First-principles data

* ZnBeSe2 in Pna21, (110) surface, ending in BeSe over BeSe and, on the other side, ending in Se over Be: r2SCAN mean E_surf 0.43 J/m2, tensile surface stress averaged over both faces and all in-plane directions 0.3 N/m
* La3NbO7 in Cmcm, La–Nb antisite pair, charge: 0: r2SCAN formation energy of a pair of neighbouring anti-site defects 2.26 eV
* ThRu2Si2 in I4/mmm, dilute B solute on Si's site: r2SCAN (remark: with a chemical potential of -1.94 eV for the replaced atom) dissolution energy from the elemental solute -0.45 eV
* YP3O9 (yttrium polyphosphate) in P21/m, (001) surface, outermost layer YO, subsurface O and P: r2SCAN height of occupied surface states above the valence-band maximum (VBM) 0.72 eV, bulk CBM minus lowest unoccupied surface-state energy 1.19 eV, average surface stress (f_xx + f_yy)/2 (positive in tension) -0.1 N/m
* C14H14Cl2N4Pb in P2/c, (102) surface, outermost layer H, subsurface H and CH2Cl, from the bulk band edges: r2SCAN+rVV10 ionization energy 5.63 eV
* SrBi2O6 in P63/mcm, (10-10) surface, ending in half a plane of SrO2 over Bi, from the bulk band edges: HSE06 CBM depth below vacuum 5.71 eV
* Se4Te2W3 in P-6m2, nitrogen substitutional on tellurium: r2SCAN+rVV10 with HSE06 band edges unpaired-electron count n_unp at a net charge of 0 1, unpaired-electron count n_unp at a net charge of -1 0.00
* ScZr2Ni4Si4 in Immm, (121) surface, ending in Ni over Si: r2SCAN outward relaxation of surface Ni atoms relative to the slab center -0.25 angstrom
* InMg7 in I4/mmm, (101) surface, outermost layer half a layer of In, subsurface Mg: r2SCAN outward relaxation of surface In atoms relative to the slab center -0.27 angstrom
* CdMgO4Zn2 in I-42m, (102) surface, outermost layer O, subsurface MgCdZn2O2: r2SCAN average surface stress (f_xx + f_yy)/2 (positive in tension) -0.7 N/m
* MoGa4 in Im-3m, (100) surface, ending in half a plane of Mo over 4 Ga: r2SCAN average surface stress (f_xx + f_yy)/2 (positive in tension) 0.9 N/m
* Cu2MgSnTe4 in I-42m, Cu vacancy, in the growth that favours it most: r2SCAN+rVV10 with HSE06 band edges energy of defect formation with the Fermi level at the gap centre 0.21 eV
* CrNiP in Pnma, (210) surface, ending in P over Cr: r2SCAN outward relaxation of surface P atoms relative to the slab center -0.01 angstrom
* ZnTe (zinc telluride), lithium substitutional on zinc, in the growth that favours it most: r2SCAN+rVV10 with HSE06 band edges energy of defect formation with the Fermi level at the gap centre -0.19 eV
* half-Heusler BiDyPd, tellurium substitutional on bismuth, in the growth that favours it most: r2SCAN with HSE06 band edges energy of defect formation with the Fermi level at the gap centre 0.65 eV
* F7RhSr2 in P21/c, (10-2) surface, outermost layer F, subsurface 2 F, F and F: r2SCAN surface energy 0.39 J/m2